Relaxed structures from a DFT study of Si on N's site next to Ti on Si's site in Si3N4 (P63/m)

They can include metastable forms and reference structures, such as a clean host or a free molecule. Learned potentials proposed many of the starting structures, and made any amorphous part.

A periodic cell (N95Si72Ti, charge +2, net moment 3 μB), relaxed in HSE06:
168
Lattice="0 -13.1593 0 11.3963 -6.5797 0 -3.7988 6.5797 11.6104" pbc="T T T"
N 8.623 -15.334 0.733
Si 5.383 -14.683 0.722
Si 10.025 -14.316 0.731
N 5.203 -12.957 0.725
N 1.387 -11.165 0.72
N 8.964 -11.204 0.733
Si -0.219 -10.506 0.714
Si 7.387 -10.489 0.721
N 7.601 -8.778 0.727
N 4.832 -8.734 0.713
Si 1.578 -8.09 0.733
Si 9.191 -8.112 0.717
Si 6.244 -7.719 0.71
N 1.401 -6.378 0.739
N 8.971 -6.395 0.71
N 5.174 -4.602 0.721
Si 3.59 -3.906 0.718
N 1.018 -2.177 0.731
N 3.784 -2.185 0.744
Si 2.404 -1.144 0.724
N 0.003 -8.794 0.767
Si 2.241 -11.62 2.133
Si 4.086 -9.274 2.146
N 10.37 -17.66 2.155
Si 7.805 -15.83 2.174
N 6.22 -15.134 2.176
N 10.031 -13.369 2.189
N 2.343 -13.33 2.192
Si 5.204 -12.022 2.172
Si 9.802 -11.644 2.178
N 3.825 -10.965 2.189
N 6.569 -10.966 2.179
N 2.463 -8.561 2.213
N 10.025 -8.548 2.176
N 6.192 -6.772 2.172
Si 8.927 -5.471 2.162
Si 1.359 -5.436 2.228
Si 6.007 -5.044 2.168
N -0.009 -4.387 2.188
N 2.818 -4.448 2.192
N 7.593 -4.383 2.179
Si 0.208 -2.673 2.177
N 8.615 -15.341 3.629
Si 5.399 -14.673 3.627
Si 10.003 -14.309 3.63
N 5.218 -12.954 3.626
N 8.961 -11.211 3.629
N 1.438 -10.908 3.627
Si -0.379 -10.561 3.628
Si 7.391 -10.495 3.628
Si 1.574 -9.005 3.629
N -0.084 -8.867 3.63
N 7.601 -8.784 3.629
N 4.785 -8.646 3.629
Si 9.193 -8.114 3.629
Si 6.274 -7.704 3.629
Ti 3.026 -6.783 3.63
N 8.96 -6.396 3.629
N 5.154 -4.627 3.631
Si 3.591 -3.859 3.63
N 1.027 -2.184 3.627
N 3.794 -2.16 3.627
Si 2.405 -1.141 3.626
N 2.463 -8.561 5.046
Si 1.359 -5.437 5.032
Si 5.204 -12.022 5.08
Si 2.241 -11.619 5.12
N 3.825 -10.965 5.065
N 6.569 -10.967 5.077
Si 4.086 -9.274 5.112
N -1.366 -6.789 5.072
N 6.192 -6.772 5.086
Si 8.927 -5.471 5.097
Si -1.594 -5.065 5.079
Si 6.007 -5.044 5.094
N -0.009 -4.387 5.07
N 2.818 -4.449 5.068
N 7.593 -4.384 5.08
Si 0.208 -2.673 5.078
Si 7.805 -2.671 5.085
N -1.371 -1.969 5.082
N 6.22 -1.975 5.077
N 2.343 -0.17 5.06
N -1.027 2.08 5.101
N 8.623 -15.335 6.526
N 5.202 -12.958 6.526
N 1.386 -11.163 6.531
N 8.964 -11.205 6.525
Si -0.22 -10.505 6.542
Si 7.387 -10.49 6.535
N 0.003 -8.793 6.494
N 7.601 -8.779 6.531
N 4.832 -8.734 6.545
Si 1.577 -8.089 6.527
Si 9.191 -8.112 6.542
Si -1.372 -7.737 6.53
Si 6.244 -7.719 6.548
N 1.4 -6.378 6.522
N 8.973 -6.395 6.548
N 5.174 -4.603 6.541
Si 3.59 -3.907 6.542
N 1.018 -2.177 6.523
N 3.784 -2.185 6.508
Si 5.383 -1.524 6.531
Si 2.404 -1.144 6.528
Si 5.178 -12.008 7.981
N 3.802 -10.959 7.971
N 6.577 -10.987 7.98
Si 4.01 -9.245 7.995
N 2.424 -8.544 7.969
N -1.399 -6.79 7.977
N 6.198 -6.778 7.993
Si 1.378 -5.428 7.978
Si -1.588 -5.065 7.976
Si 6.01 -5.055 7.996
N 0 -4.389 7.974
N 2.778 -4.407 7.981
N 7.6 -4.384 7.985
Si 0.212 -2.676 7.981
Si 7.81 -2.67 7.983
N -1.372 -1.975 7.99
N 6.223 -1.972 7.976
N 2.384 -0.195 7.973
Si -2.429 1.144 7.994
Si 2.213 1.528 7.993
N -1.018 2.159 7.984
Si 7.386 -10.491 9.43
N -0.001 -8.774 9.428
N 7.598 -8.778 9.447
N 4.816 -8.746 9.439
Si 1.589 -8.098 9.43
Si -1.38 -7.733 9.433
Si 6.223 -7.732 9.442
N 1.405 -6.375 9.432
N -2.425 -4.611 9.425
N 5.17 -4.613 9.443
Si 3.586 -3.908 9.435
N 1.018 -2.169 9.428
N 3.797 -2.193 9.426
Si -2.208 -1.521 9.442
Si 5.389 -1.523 9.429
Si 2.421 -1.15 9.426
N -2.392 0.201 9.443
N 5.2 0.201 9.426
N 1.373 1.978 9.433
Si -0.215 2.671 9.436
N -2.779 4.406 9.434
Si 5.169 -12.014 10.876
N 3.801 -10.961 10.884
N 6.581 -11.002 10.882
Si 4.01 -9.247 10.888
N 2.422 -8.55 10.884
N -1.413 -6.778 10.887
N 6.201 -6.789 10.896
Si 1.381 -5.427 10.88
Si -1.584 -5.055 10.868
Si 6.008 -5.065 10.89
N 0.004 -4.381 10.892
N 2.777 -4.405 10.886
N 7.597 -4.389 10.896
Si 0.212 -2.666 10.874
Si 7.81 -2.677 10.883
N -1.374 -1.967 10.903
N 6.227 -1.973 10.88
N 2.395 -0.196 10.875
Si -2.423 1.151 10.893
Si 2.212 1.527 10.88
N -1.021 2.172 10.889

A periodic cell (N95Si72Ti, charge +1), relaxed in HSE06:
168
Lattice="0 -13.1593 0 11.3963 -6.5797 0 -3.7988 6.5797 11.6104" pbc="T T T"
N 8.614 -15.294 0.72
Si 5.379 -14.693 0.719
Si 10.028 -14.305 0.715
N 5.173 -12.979 0.709
N 1.363 -11.2 0.712
N 8.981 -11.186 0.742
Si -0.199 -10.463 0.689
N 0.001 -8.759 0.652
N 4.806 -8.765 0.722
Si 1.578 -8.09 0.686
Si 6.211 -7.732 0.7
N 1.415 -6.372 0.71
N 9.018 -6.35 0.733
N 5.187 -4.515 0.68
Si 3.578 -3.893 0.71
N 1.038 -2.194 0.714
N 3.787 -2.188 0.731
Si 2.416 -1.151 0.717
Si 7.387 -10.504 0.757
Si 9.197 -8.077 0.757
N 7.599 -8.774 0.855
N 6.186 -6.646 2.003
N 10.395 -17.481 2.141
Si 3.935 -9.307 2.131
N 2.377 -8.574 2.135
Si 6.061 -4.946 2.097
Si 7.83 -15.766 2.18
N 6.22 -15.132 2.178
N 2.376 -13.385 2.177
N 10.041 -13.372 2.164
Si 5.13 -12.057 2.165
Si 2.175 -11.669 2.168
Si 9.838 -11.661 2.168
N 6.571 -11.101 2.168
N 3.767 -11.01 2.151
N 10.098 -8.493 2.18
Si 1.395 -5.441 2.168
Si 9.019 -5.347 2.15
N 0.02 -4.395 2.175
N 2.808 -4.439 2.17
N 7.64 -4.315 2.177
Si 0.252 -2.689 2.17
N 8.616 -15.256 3.633
Si 5.386 -14.699 3.63
Si 10.046 -14.289 3.632
N 5.133 -12.996 3.622
N 8.997 -11.3 3.626
N 1.352 -11.209 3.621
Si -0.208 -10.463 3.618
N 0.008 -8.759 3.622
N 4.582 -8.791 3.626
Si 1.594 -8.112 3.621
Si 9.42 -7.909 3.65
Ti 5.481 -7.177 3.642
N 1.45 -6.386 3.625
N 9.184 -6.213 3.613
N 5.193 -4.7 3.626
Si 3.593 -3.944 3.628
N 1.077 -2.226 3.617
N 3.817 -2.238 3.632
Si 2.447 -1.179 3.62
Si 7.365 -10.752 3.651
Si 7.378 -8.595 4.158
Si 7.831 -15.757 5.086
Si 5.102 -12.1 5.102
Si 2.167 -11.673 5.075
N 6.576 -11.231 5.116
N 3.764 -11.021 5.104
Si 3.929 -9.32 5.113
N 2.38 -8.573 5.106
N -1.36 -6.788 5.1
Si 1.401 -5.448 5.084
Si 9.01 -5.34 5.078
Si -1.549 -5.078 5.083
N 0.03 -4.397 5.077
N 2.811 -4.439 5.092
N 7.633 -4.306 5.08
Si 0.301 -2.698 5.085
N 6.216 -1.971 5.089
N -1.202 -1.87 5.095
N 2.375 -0.229 5.068
N -1.005 2.252 5.093
Si 6.039 -4.896 5.172
N 6.094 -6.58 5.314
N 7.572 -8.763 6.144
N 8.611 -15.288 6.548
N 1.359 -11.202 6.529
N 8.992 -11.167 6.519
Si 7.377 -10.576 6.482
Si -0.204 -10.462 6.546
N 4.805 -8.783 6.532
Si 9.251 -8.05 6.469
N 1.418 -6.374 6.543
N 8.996 -6.346 6.505
N 1.072 -2.217 6.549
N 3.784 -2.188 6.535
Si 2.426 -1.147 6.534
N 5.136 -13.002 6.569
N -0.001 -8.759 6.574
Si 1.579 -8.094 6.556
Si -1.367 -7.721 6.553
Si 6.142 -7.69 6.566
N 5.186 -4.464 6.6
Si 3.565 -3.885 6.56
Si 5.377 -1.55 6.558
N -1.394 -1.968 7.937
Si 5.162 -12.016 7.984
N 3.793 -10.968 7.99
N 6.577 -10.978 7.951
Si 4 -9.259 8.003
N 2.426 -8.547 7.995
N -1.406 -6.77 7.995
N 6.176 -6.781 8.019
Si 1.377 -5.425 7.992
Si -1.587 -5.053 7.985
Si 6.006 -5.035 8.011
N -0.003 -4.385 7.978
N 2.776 -4.408 8.004
N 7.6 -4.378 7.982
Si 0.211 -2.678 7.969
Si 7.808 -2.659 7.991
N 6.224 -1.967 8.006
N 2.38 -0.2 7.974
Si -2.42 1.167 7.978
Si 2.201 1.519 7.976
N -1.024 2.184 7.982
N 7.591 -8.767 9.33
Si 7.385 -10.485 9.408
N -0.004 -8.767 9.444
N 4.817 -8.758 9.443
Si 1.587 -8.095 9.443
Si -1.382 -7.727 9.44
N 1.407 -6.372 9.439
N -2.429 -4.6 9.425
N 1.004 -2.169 9.418
Si -2.212 -1.51 9.4
Si 2.408 -1.152 9.416
N -2.393 0.208 9.418
N 5.214 0.21 9.439
N 1.369 1.974 9.42
Si -0.213 2.679 9.432
N -2.785 4.415 9.44
Si 6.207 -7.731 9.452
N 5.167 -4.604 9.457
Si 3.583 -3.905 9.455
N 3.792 -2.189 9.459
Si 5.386 -1.515 9.453
N -1.382 -1.969 10.85
Si 5.183 -11.997 10.881
N 3.801 -10.965 10.888
N 6.577 -10.966 10.859
Si 4.006 -9.249 10.893
N 2.427 -8.546 10.885
N -1.417 -6.778 10.884
N 6.2 -6.775 10.885
Si 1.374 -5.427 10.889
Si -1.593 -5.058 10.877
Si 6.008 -5.054 10.896
N -0.004 -4.383 10.874
N 2.778 -4.399 10.909
N 7.595 -4.383 10.88
Si 0.204 -2.671 10.867
Si 7.804 -2.669 10.886
N 6.214 -1.964 10.909
N 2.382 -0.209 10.855
Si -2.422 1.158 10.873
Si 2.209 1.523 10.864
N -1.021 2.171 10.877

A periodic cell (N95Si72Ti, net moment 1 μB), relaxed in HSE06:
168
Lattice="0 -13.1593 0 11.3963 -6.5797 0 -3.7988 6.5797 11.6104" pbc="T T T"
N 8.622 -15.326 0.714
Si 5.394 -14.689 0.719
Si 10.022 -14.307 0.71
N 5.188 -12.974 0.712
N 1.371 -11.196 0.723
N 8.975 -11.161 0.726
Si -0.209 -10.488 0.717
N -0.001 -8.775 0.703
N 4.792 -8.778 0.732
Si 1.59 -8.109 0.716
N 1.418 -6.386 0.721
N 8.991 -6.367 0.732
N 5.18 -4.543 0.71
Si 3.576 -3.896 0.722
N 1.064 -2.205 0.705
N 3.802 -2.19 0.728
Si 2.431 -1.151 0.718
Si 7.372 -10.492 0.77
Si 9.196 -8.088 0.774
Si 6.14 -7.704 0.791
N 7.565 -8.735 0.95
N 10.39 -17.569 2.172
Si 7.825 -15.809 2.173
N 6.236 -15.126 2.172
N 2.375 -13.377 2.177
N 9.993 -13.364 2.16
Si 5.183 -12.049 2.178
Si 2.198 -11.66 2.176
Si 9.808 -11.636 2.182
N 6.588 -11.077 2.172
N 3.796 -11.011 2.178
Si 3.996 -9.315 2.176
N 2.415 -8.585 2.168
N 10.145 -8.509 2.152
N 5.974 -6.712 2.222
Si 1.381 -5.446 2.179
Si 8.986 -5.415 2.18
Si 6.021 -4.97 2.157
N 0.014 -4.399 2.167
N 2.783 -4.414 2.178
N 7.62 -4.367 2.167
Si 0.28 -2.7 2.165
N 8.625 -15.319 3.628
Si 5.396 -14.7 3.631
Si 10.03 -14.298 3.623
N 5.181 -12.99 3.63
N 1.37 -11.203 3.629
N 8.98 -11.208 3.626
Si -0.206 -10.487 3.625
Si 7.372 -10.425 3.628
N -0.001 -8.778 3.622
N 4.806 -8.764 3.626
Si 9.32 -8.153 3.629
Si 1.59 -8.108 3.625
Ti 7.011 -7.952 3.627
Si 4.583 -6.924 3.628
N 1.342 -6.392 3.628
N 8.965 -6.37 3.626
N 5.224 -4.481 3.629
Si 3.576 -3.899 3.631
N 1.072 -2.219 3.63
N 3.803 -2.195 3.633
Si 2.433 -1.157 3.633
N 5.975 -6.712 5.033
Si 5.183 -12.049 5.08
Si 2.198 -11.66 5.082
N 6.588 -11.077 5.084
N 3.797 -11.012 5.078
Si 3.997 -9.316 5.076
N 2.416 -8.585 5.079
N -1.404 -6.783 5.085
Si 1.381 -5.445 5.077
Si 8.985 -5.416 5.073
Si -1.588 -5.056 5.07
Si 6.021 -4.97 5.101
N 0.014 -4.399 5.091
N 2.783 -4.412 5.084
N 7.619 -4.368 5.088
Si 0.28 -2.699 5.095
Si 7.824 -2.65 5.083
N 6.234 -1.968 5.091
N -1.251 -1.929 5.105
N 2.377 -0.219 5.09
N -1.007 2.168 5.077
N 7.564 -8.736 6.308
N 8.619 -15.326 6.541
N 5.189 -12.974 6.547
N 1.372 -11.2 6.535
N 8.976 -11.158 6.526
Si -0.209 -10.489 6.532
Si 7.372 -10.492 6.486
N -0.001 -8.776 6.533
N 4.796 -8.78 6.519
Si 1.591 -8.109 6.531
Si 9.196 -8.089 6.482
Si -1.375 -7.728 6.533
Si 6.141 -7.704 6.465
N 1.421 -6.384 6.535
N 8.986 -6.369 6.52
N 5.179 -4.544 6.548
Si 3.576 -3.895 6.542
N 3.802 -2.189 6.546
Si 5.393 -1.529 6.546
N 1.063 -2.203 6.557
Si 2.431 -1.151 6.551
N 6.166 -6.783 7.943
Si 5.181 -12.005 7.978
N 3.798 -10.971 7.984
N 6.578 -10.966 7.961
Si 4.003 -9.26 7.982
N 2.422 -8.556 7.984
N -1.41 -6.777 7.982
Si 1.38 -5.427 7.984
Si -1.594 -5.051 7.976
Si 6.001 -5.049 7.982
N -0.001 -4.387 7.986
N 2.781 -4.404 7.995
N 7.595 -4.386 7.985
Si 0.206 -2.673 7.98
Si 7.807 -2.671 7.989
N -1.391 -1.97 7.955
N 6.222 -1.971 8.003
N 2.391 -0.206 8.005
Si -2.424 1.154 7.977
Si 2.208 1.516 7.987
N -1.021 2.171 7.98
Si 7.383 -10.483 9.417
N -0.004 -8.771 9.433
N 4.816 -8.752 9.424
N 7.59 -8.766 9.376
Si 1.588 -8.097 9.434
Si -1.385 -7.729 9.432
Si 6.209 -7.725 9.406
N 1.416 -6.372 9.437
N -2.43 -4.606 9.429
N 5.168 -4.609 9.436
Si 3.585 -3.905 9.45
N 1.004 -2.166 9.437
Si -2.213 -1.517 9.413
N -2.396 0.204 9.427
N 5.214 0.21 9.436
N 1.37 1.967 9.434
Si -0.214 2.672 9.433
N -2.789 4.412 9.438
N 3.793 -2.186 9.49
Si 5.388 -1.514 9.454
Si 2.407 -1.15 9.462
Si 5.179 -12.003 10.886
N 3.799 -10.966 10.881
N 6.579 -10.98 10.875
Si 4.013 -9.25 10.878
N 2.43 -8.55 10.878
N -1.412 -6.781 10.881
N 6.19 -6.78 10.866
Si 1.38 -5.425 10.891
Si -1.594 -5.061 10.879
Si 6.004 -5.053 10.888
N -0.003 -4.39 10.883
N 2.778 -4.384 10.905
N 7.596 -4.388 10.882
Si 0.198 -2.679 10.88
Si 7.805 -2.674 10.891
N -1.385 -1.977 10.868
N 6.208 -1.97 10.913
N 2.369 -0.205 10.923
Si -2.422 1.149 10.883
Si 2.205 1.529 10.887
N -1.018 2.165 10.882

A periodic cell (N95Si72Ti, charge +2, net moment 3 μB), relaxed in DD-r2SCAN (24.8% exact exchange):
168
Lattice="0 -13.1054 0 11.3496 -6.5527 0 -3.7832 6.5527 11.5686" pbc="T T T"
N 8.588 -15.271 0.731
Si 5.363 -14.618 0.719
Si 9.985 -14.259 0.729
N 5.185 -12.9 0.723
N 8.932 -11.157 0.731
N 1.386 -11.12 0.718
Si -0.212 -10.462 0.711
Si 7.362 -10.445 0.718
N 4.813 -8.7 0.712
N 7.572 -8.74 0.725
Si 1.574 -8.054 0.732
Si 9.155 -8.074 0.715
Si 6.218 -7.688 0.709
N 8.938 -6.364 0.709
N 1.4 -6.349 0.738
N 5.157 -4.582 0.72
Si 3.58 -3.888 0.717
N 1.015 -2.168 0.729
N 3.772 -2.174 0.742
Si 2.395 -1.14 0.722
N 0.006 -8.756 0.764
N 10.333 -17.583 2.149
Si 2.236 -11.573 2.126
Si 4.07 -9.236 2.139
Si 7.773 -15.763 2.167
N 6.195 -15.069 2.168
N 2.336 -13.276 2.185
N 9.99 -13.315 2.181
Si 5.189 -11.97 2.165
Si 9.765 -11.598 2.171
N 3.813 -10.92 2.181
N 6.548 -10.92 2.171
N 2.453 -8.531 2.205
N 9.985 -8.51 2.169
N 6.166 -6.745 2.167
Si 1.358 -5.407 2.219
Si 8.897 -5.444 2.155
Si 5.986 -5.024 2.162
N -0.007 -4.367 2.18
N 2.811 -4.423 2.186
N 7.565 -4.364 2.172
Si 0.208 -2.659 2.17
N 8.58 -15.277 3.617
Si 5.38 -14.608 3.614
Si 9.963 -14.251 3.618
N 5.202 -12.896 3.614
N 8.929 -11.164 3.616
N 1.437 -10.864 3.614
Si -0.37 -10.516 3.616
Si 7.367 -10.451 3.615
Si 1.571 -8.967 3.617
N -0.08 -8.828 3.617
N 7.574 -8.746 3.616
N 4.772 -8.619 3.617
Si 9.158 -8.076 3.617
Si 6.249 -7.676 3.617
Ti 3.022 -6.74 3.618
N 8.927 -6.365 3.617
N 5.138 -4.605 3.618
Si 3.583 -3.836 3.617
N 1.024 -2.174 3.615
N 3.782 -2.146 3.615
Si 2.395 -1.135 3.614
N 3.813 -10.92 5.048
N 2.452 -8.531 5.03
Si 1.358 -5.407 5.017
N 2.811 -4.423 5.049
N 2.336 -0.17 5.043
Si 5.188 -11.97 5.063
Si 2.235 -11.573 5.102
N 6.548 -10.92 5.06
Si 4.069 -9.236 5.094
N -1.36 -6.762 5.054
N 6.167 -6.746 5.067
Si 8.897 -5.444 5.079
Si -1.584 -5.045 5.061
Si 5.986 -5.024 5.075
N -0.007 -4.367 5.053
N 7.565 -4.365 5.063
Si 0.207 -2.659 5.06
Si 7.773 -2.658 5.067
N -1.365 -1.958 5.064
N 6.196 -1.964 5.06
N -1.017 2.076 5.083
N 8.589 -15.272 6.504
N 5.184 -12.901 6.504
N 8.933 -11.158 6.502
N 1.385 -11.118 6.509
Si -0.214 -10.461 6.52
Si 7.363 -10.445 6.512
N 0.006 -8.755 6.472
N 4.812 -8.699 6.522
N 7.572 -8.741 6.508
Si 1.573 -8.053 6.503
Si 9.155 -8.074 6.519
Si -1.366 -7.706 6.508
Si 6.219 -7.688 6.525
N 8.939 -6.365 6.525
N 1.399 -6.348 6.498
N 5.157 -4.584 6.518
Si 3.581 -3.889 6.518
N 1.014 -2.167 6.501
N 3.771 -2.174 6.486
Si 5.364 -1.514 6.508
Si 2.395 -1.139 6.505
N 3.789 -10.913 7.943
N 2.415 -8.506 7.94
N -1.39 -6.763 7.949
Si 1.377 -5.402 7.949
Si -1.578 -5.046 7.948
N 0.003 -4.369 7.946
N 6.198 -1.962 7.948
N 2.378 -0.195 7.945
Si 5.162 -11.955 7.953
N 6.555 -10.939 7.952
Si 3.993 -9.205 7.966
N 6.175 -6.752 7.965
Si 5.989 -5.035 7.967
N 2.772 -4.386 7.952
N 7.571 -4.364 7.957
Si 0.211 -2.663 7.953
Si 7.778 -2.658 7.955
N -1.366 -1.964 7.962
Si -2.415 1.143 7.967
Si 2.208 1.52 7.966
N -1.009 2.153 7.956
Si 7.361 -10.447 9.397
N 0.001 -8.737 9.395
N 4.797 -8.71 9.405
N 7.569 -8.74 9.413
Si 1.584 -8.061 9.396
Si -1.373 -7.702 9.4
Si 6.198 -7.701 9.409
N 1.403 -6.345 9.398
N -2.41 -4.592 9.392
N 5.153 -4.594 9.409
Si 3.577 -3.891 9.401
N 1.015 -2.16 9.395
N 3.784 -2.183 9.393
Si -2.197 -1.511 9.409
Si 5.369 -1.513 9.396
Si 2.412 -1.146 9.393
N -2.38 0.204 9.411
N 5.181 0.204 9.393
N 1.372 1.97 9.401
Si -0.209 2.661 9.404
N -2.767 4.388 9.401
Si 5.152 -11.961 10.837
N 6.558 -10.954 10.844
N 3.788 -10.915 10.846
Si 3.994 -9.208 10.849
N 2.413 -8.513 10.845
N -1.404 -6.751 10.848
Si 1.38 -5.402 10.841
Si -1.574 -5.035 10.829
N 2.771 -4.384 10.847
Si 0.211 -2.654 10.835
Si 7.778 -2.664 10.844
N 6.202 -1.963 10.841
N 2.388 -0.197 10.838
Si 2.206 1.52 10.842
N 6.178 -6.762 10.857
Si 5.987 -5.045 10.851
N 0.006 -4.362 10.853
N 7.569 -4.37 10.858
N -1.367 -1.956 10.865
Si -2.408 1.149 10.856
N -1.012 2.166 10.851

A periodic cell (N95Si72Ti, charge +1), relaxed in DD-r2SCAN (24.8% exact exchange):
168
Lattice="0 -13.1054 0 11.3496 -6.5527 0 -3.7832 6.5527 11.5686" pbc="T T T"
N 8.578 -15.235 0.718
Si 5.357 -14.633 0.717
Si 9.987 -14.251 0.714
N 5.152 -12.926 0.707
N 1.36 -11.158 0.711
N 8.947 -11.145 0.74
Si -0.195 -10.423 0.688
N 0.002 -8.726 0.653
N 4.786 -8.734 0.721
Si 1.573 -8.058 0.686
Si 6.186 -7.705 0.698
N 1.411 -6.347 0.708
N 8.983 -6.324 0.731
N 5.17 -4.5 0.679
Si 3.568 -3.88 0.708
N 1.033 -2.19 0.712
N 3.773 -2.182 0.73
Si 2.406 -1.152 0.715
Si 7.361 -10.465 0.754
N 7.569 -8.742 0.85
Si 9.16 -8.044 0.755
N 6.164 -6.622 1.993
N 10.355 -17.411 2.135
N 3.751 -10.969 2.144
Si 3.919 -9.273 2.125
N 2.367 -8.541 2.129
Si 8.985 -5.325 2.143
Si 6.039 -4.931 2.089
Si 7.797 -15.703 2.173
N 6.194 -15.069 2.171
N 2.367 -13.336 2.171
N 10.001 -13.321 2.158
Si 5.11 -12.009 2.157
Si 2.167 -11.627 2.161
Si 9.8 -11.618 2.162
N 6.547 -11.058 2.16
N 10.056 -8.459 2.173
Si 1.393 -5.42 2.161
N 0.021 -4.38 2.169
N 2.8 -4.422 2.163
N 7.61 -4.299 2.17
Si 0.25 -2.68 2.162
N 8.58 -15.197 3.62
Si 5.364 -14.638 3.617
Si 10.004 -14.235 3.62
N 5.112 -12.943 3.61
N 8.964 -11.256 3.615
N 1.349 -11.167 3.609
Si 7.337 -10.714 3.638
Si -0.203 -10.423 3.606
N 4.565 -8.766 3.614
N 0.009 -8.726 3.611
Si 1.588 -8.08 3.609
Si 9.385 -7.874 3.637
Ti 5.46 -7.154 3.63
N 1.446 -6.361 3.613
N 9.147 -6.187 3.602
N 5.178 -4.682 3.614
Si 3.584 -3.93 3.615
N 1.071 -2.221 3.605
N 3.803 -2.231 3.619
Si 2.436 -1.18 3.608
Si 7.352 -8.564 4.143
Si 5.084 -12.051 5.085
Si 2.159 -11.632 5.057
N 6.553 -11.187 5.099
N 3.749 -10.98 5.087
Si 3.912 -9.286 5.095
N 2.37 -8.541 5.089
N -1.353 -6.764 5.082
Si 1.4 -5.426 5.067
Si 8.975 -5.317 5.062
Si -1.54 -5.062 5.066
N 0.031 -4.382 5.059
N 2.804 -4.422 5.074
N 7.603 -4.291 5.063
Si 0.297 -2.689 5.067
Si 7.797 -2.588 5.068
N 6.19 -1.962 5.072
N -1.197 -1.863 5.078
N 2.365 -0.235 5.051
N -0.998 2.242 5.076
Si 6.017 -4.883 5.154
N 6.071 -6.559 5.299
N 7.542 -8.73 6.125
Si 9.215 -8.017 6.448
N 8.576 -15.229 6.525
N 5.116 -12.948 6.546
N 1.356 -11.16 6.506
N 8.959 -11.125 6.497
Si 7.351 -10.537 6.461
Si -0.199 -10.422 6.523
N 4.785 -8.752 6.51
Si 1.573 -8.061 6.533
Si -1.362 -7.694 6.53
Si 6.116 -7.663 6.545
N 1.414 -6.349 6.52
N 8.961 -6.321 6.483
Si 3.556 -3.872 6.537
N 1.066 -2.212 6.526
N 3.77 -2.182 6.512
Si 5.355 -1.542 6.535
Si 2.415 -1.148 6.511
N 0.001 -8.726 6.55
N 5.169 -4.451 6.577
N 6.553 -10.934 7.923
Si 0.209 -2.67 7.942
N -1.389 -1.962 7.91
N 2.371 -0.205 7.946
Si 2.193 1.507 7.949
Si 5.143 -11.967 7.957
N 3.778 -10.926 7.962
Si 3.982 -9.224 7.975
N 2.415 -8.514 7.967
N 6.152 -6.758 7.992
N -1.399 -6.747 7.967
Si 1.375 -5.404 7.964
Si -1.578 -5.038 7.957
Si 5.984 -5.019 7.984
N -0.002 -4.37 7.95
N 2.768 -4.391 7.976
N 7.57 -4.363 7.955
Si 7.775 -2.65 7.963
N 6.197 -1.96 7.978
Si -2.407 1.162 7.95
N -1.016 2.174 7.954
N 7.562 -8.734 9.3
Si 7.359 -10.445 9.375
N -0.002 -8.734 9.411
N 4.797 -8.727 9.41
Si 1.581 -8.062 9.41
Si -1.377 -7.7 9.407
Si 6.181 -7.704 9.419
N 1.402 -6.346 9.405
N -2.416 -4.585 9.392
N 5.149 -4.589 9.424
Si 3.572 -3.892 9.422
N 0.999 -2.165 9.385
N 3.777 -2.183 9.425
Si -2.203 -1.504 9.368
Si 5.364 -1.509 9.419
Si 2.397 -1.152 9.382
N -2.382 0.207 9.385
N 5.194 0.209 9.406
N 1.366 1.962 9.387
Si -0.209 2.665 9.399
N -2.774 4.392 9.406
Si 5.164 -11.948 10.842
N 3.786 -10.922 10.85
N 6.553 -10.922 10.821
N 2.416 -8.513 10.847
N -1.409 -6.756 10.846
N 6.176 -6.752 10.847
Si 1.371 -5.405 10.85
Si -1.584 -5.043 10.838
N -0.003 -4.368 10.836
N 7.566 -4.368 10.842
Si 0.202 -2.662 10.829
Si 7.77 -2.661 10.848
N -1.377 -1.963 10.812
N 2.373 -0.214 10.816
Si -2.409 1.152 10.835
Si 2.202 1.511 10.825
N -1.013 2.161 10.839
Si 3.988 -9.213 10.855
Si 5.986 -5.039 10.857
N 2.769 -4.383 10.87
N 6.188 -1.958 10.87
